crystal & system & functional & remark & shortest bond from adsorbate N to surface Ta [Å] \\
\hline
HNMe2 adsorbed on bare θ-TaN(0001), ending in Ta & coverage 1.12 per nm², intact & vdW-DF2 & the surface is metastable, as it has a lower form & 2.44 \\